Computed values

[DFT-HSE06] tetragonal Ca2LaGeN (P4/mmm): theoretical energy gap = 0.00 eV
[DFT-HSE06] cubic Cs2KRhH6 (Fm-3m): theoretical energy gap = 4.11 eV